hybrid DFT (HSE06) run on Mg₂SeO₃F₂ (space group Pnma) finished: calculated least direct gap = 6.87 eV, calculated band gap with spin-orbit coupling = 6.80 eV
hybrid DFT (HSE06) run on Ag₂SrSiSe₂S₂ (space group C2) finished: calculated least direct gap = 1.78 eV, calculated band gap with spin-orbit coupling = 1.32 eV
hybrid DFT (HSE06) run on NaTlS₂O₈ (space group C2/m) finished: calculated least direct gap = 3.77 eV, calculated band gap with spin-orbit coupling = 3.73 eV, calculated least direct gap with spin-orbit coupling = 3.78 eV
hybrid DFT (HSE06) run on RbCeCoSe3 (space group Cmcm) finished: calculated least direct gap = 1.53 eV
hybrid DFT (HSE06) run on TlPH₂Se₂ (space group C2/m) finished: calculated least direct gap = 2.50 eV, calculated band gap with spin-orbit coupling = 2.14 eV, calculated least direct gap with spin-orbit coupling = 2.34 eV
hybrid DFT (HSE06) run on AgBi2VO6 (space group R3) finished: calculated least direct gap = 2.77 eV, calculated band gap with spin-orbit coupling = 2.42 eV, calculated least direct gap with spin-orbit coupling = 2.53 eV
hybrid DFT (HSE06) run on SrAgBiSe3 (space group P21/m) finished: calculated least direct gap = 1.66 eV, calculated band gap with spin-orbit coupling = 0.95 eV, calculated least direct gap with spin-orbit coupling = 1.03 eV
hybrid DFT (HSE06) run on Rh₂Sr₃O₉ (space group R-3c) finished: calculated least direct gap = 2.10 eV
hybrid DFT (HSE06) run on Ru₂ZnBa₃O₉ (space group P-3m1) finished: calculated least direct gap = 2.61 eV
r²SCAN+rVV10 run on C17H14O7 (space group P-1) finished: calculated least direct gap = 2.09 eV
hybrid DFT (HSE06) run on Zn₂CsHP₂O₈ (space group Cmce) finished: calculated least direct gap = 6.03 eV, calculated band gap with spin-orbit coupling = 6.03 eV
hybrid DFT (HSE06) run on UBa₂RbSe₅ (space group Immm) finished: calculated least direct gap = 1.60 eV
DFT (r2SCAN) run on RhPTe (space group Pbca) finished: calculated least direct gap = 1.05 eV, calculated band gap with spin-orbit coupling = 0.74 eV
hybrid DFT (HSE06) run on PmAgCsCl₅ (space group C2/c) (remark: 4f levels left out) finished: calculated least direct gap = 4.69 eV
hybrid DFT (HSE06) run on GeVO₅P (space group P-1) finished: calculated least direct gap = 2.98 eV
GW (G0W0 from r²SCAN) run on Hf₃O₃N₂ (space group Cm) finished: calculated least direct gap = 5.02 eV, quasiparticle weight at valence top = 0.78, quasiparticle weight at conduction bottom = 0.82, calculated band gap with spin-orbit coupling = 4.77 eV, calculated least direct gap with spin-orbit coupling = 4.98 eV
hybrid DFT (HSE06) run on ZnCdS₂ (space group R3m) finished: calculated least direct gap = 2.43 eV, calculated band gap with spin-orbit coupling = 2.42 eV
hybrid DFT (HSE06) run on MnRb₂SeS₂ (space group C2/m) finished: calculated least direct gap = 1.14 eV
hybrid DFT (HSE06) run on C₁₈H₁₀Cl₂ (space group P-1) finished: calculated least direct gap = 1.72 eV, calculated band gap with spin-orbit coupling = 1.69 eV
hybrid DFT (HSE06) run on ZnV3O(PO4)3 (space group P21/m) finished: calculated least direct gap = 2.57 eV
hybrid DFT (HSE06) run on FeAsO₄ (space group Pmn2₁) finished: calculated least direct gap = 3.69 eV
hybrid DFT (HSE06) run on C11H6AgNO4 (space group P-1) finished: calculated least direct gap = 3.46 eV, calculated band gap with spin-orbit coupling = 3.37 eV
r²SCAN+rVV10 run on SmLa₂Na₃S₆ (space group C2/m) (remark: 4f levels left out) finished: calculated least direct gap = 2.92 eV
hybrid DFT (HSE06) run on FeZnGeO₄ (space group P4₁22) finished: calculated least direct gap = 2.18 eV